Simulation summary

We ran r²SCAN on a (100) slab of Cs₂SnBrCl₅ (I4mm) (t_film = 7.4 Å) (remark: doubtful: it includes the strain energy of another functional's geometry) and found that its surface energy is 0.12 J/m2.